First-principles data

When Cu2MgMn3O8 in No. 166 is calculated with r²SCAN+U, the mean atomic volume is 10.2 Å^3/atom.
When NaLi2Ga in Fm-3m is calculated with r²SCAN, the mean atomic volume is 19.1 Å^3/atom.